Simulation summary

## hexagonal Hf4AlPC2 [#187]
PBEsol results
bulk modulus B0: 160 GPa